Simulation summary

With r2SCAN meta-GGA, we obtain for nitrogen in an interstitial position (N<sub>i</sub>) in iridium silicide (IrSi) (Pnma) (N at its preferred site, with 1 Si and 3 Ir in its coordination shell) a vibrational energy ħω of N in the fixed host (lowest of three modes) of 65 meV, a vibrational energy ħω of N in the fixed host (middle of three modes) of 80 meV and a vibrational energy ħω of N in the fixed host (highest of three modes) of 96 meV.
Calculations on nitrogen in an interstitial position (N<sub>i</sub>) in titanium silicide (TiSi<sub>2</sub>) (Fddd) (N at its preferred site, with 2 Si and 1 Ti in its coordination shell) with r2SCAN meta-GGA yield a vibrational energy ħω of N in the fixed host (lowest of three modes) of 40 meV, a vibrational energy ħω of N in the fixed host (middle of three modes) of 89 meV and a vibrational energy ħω of N in the fixed host (highest of three modes) of 94 meV.
Calculations on nitrogen in an interstitial position (N<sub>i</sub>) in PtAl<sub>2</sub> intermetallic (Fm-3m) (N at its preferred site, with 4 Al and 1 Pt in its coordination shell) with r2SCAN meta-GGA yield a vibrational energy ħω of N in the fixed host (lowest of three modes) of 54 meV, a vibrational energy ħω of N in the fixed host (middle of three modes) of 54 meV and a vibrational energy ħω of N in the fixed host (highest of three modes) of 63 meV.